First-principles data

Calculations on the neutral point defect V_In in Sc2InS4 (I41/amd) (28-atom supercell) with DFT-r2SCAN yield an average outward breathing displacement of the defect's nearest neighbours of 0.004 Å and a largest host-atom relaxation distance of 0.135 Å.
With DFT-r2SCAN, we obtain for the neutral point defect Sn_Yb (11-fold site) in Yb2Sn (P63/mmc) (36-atom supercell) an average outward breathing displacement of the defect's nearest neighbours of -0.075 Å and a largest host-atom relaxation distance of 0.148 Å.
With DFT-r2SCAN, we obtain for the neutral point defect V_Mo (6-fold site) in ZrMoCN (P3) (36-atom supercell) an average outward breathing displacement of the defect's nearest neighbours of -0.179 Å and a largest host-atom relaxation distance of 0.645 Å.
With DFT-r2SCAN, we obtain for a neutral Ag vacancy (site 1 of 2) in Ag2CuAlSe4 (I-4) (32-atom cell) an average outward breathing displacement of the defect's nearest neighbours of -0.135 Å and a largest host-atom relaxation distance of 0.140 Å.
Calculations on the neutral point defect Ag_Pt in PtPd2Ag3 (P-3m1) (36-atom supercell) with DFT-r2SCAN yield an average outward breathing displacement of the defect's nearest neighbours of 0.015 Å and a largest host-atom relaxation distance of 0.029 Å.
Calculations on the neutral point defect V_N (site 1 of 3) in Hf4CrN5 (R-3m) (40-atom supercell) with DFT-r2SCAN yield an average outward breathing displacement of the defect's nearest neighbours of 0.015 Å and a largest host-atom relaxation distance of 0.021 Å.
Calculations on the neutral point defect V_Bi in NaFe2BiO6 (R3) (40-atom supercell) with DFT-r2SCAN yield an average outward breathing displacement of the defect's nearest neighbours of 0.132 Å and a largest host-atom relaxation distance of 0.195 Å.
Calculations on the neutral point defect V_Ga in RaGaAs (P3m1) (27-atom supercell) with DFT-r2SCAN yield an average outward breathing displacement of the defect's nearest neighbours of 0.187 Å and a largest host-atom relaxation distance of 0.282 Å.
With DFT-r2SCAN, we obtain for a neutral Zn vacancy (4-fold site) in Ca2Pt4Zn3Ga (P-4m2) (30-atom cell) an average outward breathing displacement of the defect's nearest neighbours of -0.107 Å and a largest host-atom relaxation distance of 0.111 Å.
Calculations on the neutral point defect V_Ag (12-fold site) in Ca6Ag16N (Im-3m) (46-atom supercell) with DFT-r2SCAN yield an average outward breathing displacement of the defect's nearest neighbours of -0.030 Å and a largest host-atom relaxation distance of 0.100 Å.
With DFT-r2SCAN, we obtain for the neutral point defect In_Te (next to 2 Bi and 4 In) in In3BiTe4 (I4/mmm) (32-atom supercell) an average outward breathing displacement of the defect's nearest neighbours of -0.078 Å and a largest host-atom relaxation distance of 0.128 Å.
With r2SCAN+rVV10, we obtain for the neutral point defect V_Nb in NbCoTe2 (P3m1) (36-atom supercell) an average outward breathing displacement of the defect's nearest neighbours of 0.029 Å and a largest host-atom relaxation distance of 0.089 Å.
Calculations on the neutral point defect V_Hf in Tl2PbHfSe4 (C2/c) (32-atom supercell) with DFT-r2SCAN yield an average outward breathing displacement of the defect's nearest neighbours of 0.521 Å and a largest host-atom relaxation distance of 0.988 Å.
Calculations on the neutral point defect V_In (site 3 of 8) in In8Te3Se4S (P3m1) (48-atom supercell) with r2SCAN+D3(BJ) yield an average outward breathing displacement of the defect's nearest neighbours of 0.122 Å and a largest host-atom relaxation distance of 1.003 Å.
Calculations on the neutral point defect V_Ge in Si4GeSn3 (Pmm2) (32-atom supercell) with DFT-r2SCAN yield an average outward breathing displacement of the defect's nearest neighbours of -0.195 Å and a largest host-atom relaxation distance of 0.471 Å.
Calculations on the neutral point defect Cu_Al (next to 6 Al, 3 Cu and 3 Ni) in NiCuAl3 (P3m1) (30-atom supercell) with DFT-r2SCAN yield an average outward breathing displacement of the defect's nearest neighbours of -0.024 Å and a largest host-atom relaxation distance of 0.109 Å.
Calculations on the neutral point defect Ca_Au (5-fold site) in Ca2Au3InGa4 (P-4m2) (30-atom supercell) with DFT-r2SCAN yield an average outward breathing displacement of the defect's nearest neighbours of 0.342 Å and a largest host-atom relaxation distance of 0.442 Å.
With DFT-r2SCAN, we obtain for the neutral point defect Ge_Sn (site 1 of 4) in Sn2Ge3 (Cm) (30-atom supercell) an average outward breathing displacement of the defect's nearest neighbours of -0.130 Å and a largest host-atom relaxation distance of 0.131 Å.
With r2SCAN+rVV10, we obtain for the neutral point defect Ni_Co in Co3NiO8 (R-3m) (24-atom supercell) an average outward breathing displacement of the defect's nearest neighbours of 0.002 Å.
With DFT-r2SCAN, we obtain for the neutral point defect V_Y in Y3PdIn5 (P31m) (27-atom supercell) an average outward breathing displacement of the defect's nearest neighbours of -0.051 Å and a largest host-atom relaxation distance of 0.124 Å.
With DFT-r2SCAN, we obtain for a neutral V-on-W antisite in Zr2V3W (R-3m) (24-atom cell) an average outward breathing displacement of the defect's nearest neighbours of -0.033 Å and a largest host-atom relaxation distance of 0.035 Å.
Calculations on the neutral point defect V_Ti in TiPd7 (Fm-3m) (32-atom supercell) with DFT-r2SCAN yield an average outward breathing displacement of the defect's nearest neighbours of 0.046 Å and a largest host-atom relaxation distance of 0.046 Å.
With DFT-r2SCAN, we obtain for the neutral point defect V_P (site 1 of 3) in Y2RuNi3P4 (P-4m2) (30-atom supercell) an average outward breathing displacement of the defect's nearest neighbours of 0.053 Å and a largest host-atom relaxation distance of 0.154 Å.
With DFT-r2SCAN, we obtain for a neutral N vacancy (site 4 of 6) in In3Ga5N8 (Cm) (32-atom cell) an average outward breathing displacement of the defect's nearest neighbours of -0.055 Å and a largest host-atom relaxation distance of 0.219 Å.